{"compound": "Y2Sc2GaN5", "space_group": "I4/mmm", "method": "DFT-PBE", "ρ_calc [g/cm³]": 5.321, "avg. NN distance r_NN [angstrom]": 2.179, "lattice parameter along the a axis [angstrom]": 3.345, "c [angstrom]": 22.73, "mean bond length between the Ga site and its 2 nearest neighbours [angstrom]": 2.052}
{"compound": "NiTe2 (nickel ditelluride)", "space_group": "P63/mmc", "method": "PBE+D3(BJ)", "ρ_calc [g/cm³]": 7.723, "avg. NN distance r_NN [angstrom]": 2.584, "lattice parameter along the a axis [angstrom]": 3.656, "c [angstrom]": 11.66, "minimum Ni–neighbor distance d_min [angstrom]": 2.584, "measured": "NiTe2 (hexagonal, P-3m1): density 7.575 g/cm³ (300 K)"}